Calculated properties

* monoclinic KMnH2BP2O9 (P21/c, No. 14): r2SCAN+U electric field gradient (EFG) Vzz at potassium nuclei -2.48 ×10²¹ V/m², K quadrupolar asymmetry parameter ηQ 0.89, K NQCC (absolute value) 3.62 MHz, highest ν_NQR(K) 2.03 MHz, electric field gradient (EFG) Vzz at manganese nuclei -1.41 ×10²¹ V/m², Mn quadrupolar asymmetry parameter ηQ 0.79
* monoclinic Y2Co2SnSiC (Cm, No. 8): r²SCAN calculated bandgap 0.00 eV
* cubic ordered In0.125Ga0.875Sb (F-43m, No. 216): HSE06 calculated bandgap 0.62 eV
* monoclinic FeAsO2Cl (P21/m, No. 11): r2SCAN+U shifted to the HSE06 gap long-wavelength refractive index 2.04, electronic dielectric constant 4.18, RI at 589 nm 2.10, birefringence Δn at long wavelengths 0.122, double refraction for 589 nm light 0.133, reciprocal dispersive power 28